Computed values

Hf(NEtMe)4 adsorbed on amorphous SiO2 with 4.1 OH per nm² (coverage 0.69 per nm², reacted: HfC12H33N4 (with H from the surface, on O)) was studied in r2SCAN+rVV10 (remark: this method missed its lab check; one small patch, and a learned potential made the glass; the surface is metastable, as it has a lower form; other products may be lower), where its reactive adsorption energy from the gas (negative if exothermic) equals -2.69 eV. NO adsorbed on Cl-terminated Si(100)-(2×1) with one Cl per dimer atom (coverage 0.85 per nm², reacted: its N on 2 Si, its O on 1 Si, inserted into a surface bond, and in the surface 2 Si-Si bonds opened) was studied in rev-vdW-DF2//r2SCAN+rVV10 (remark: not checked against measurements; other products may be lower), where its reactive adsorption energy from the gas (negative if exothermic) equals -1.31 eV.